First-principles data

| formula | space group | theory | remark | mixing energy relative to Pd$_3$Zn$_2$O$_8$ and Pt$_3$Zn$_2$O$_8$ in the C2/m structure [meV/atom] |
|---|---|---|---|---|
| Zn$_2$Pt$_2$PdO$_8$ | C2 | HSE | doubtful: it includes the strain energy of another functional's geometry | -0.933 |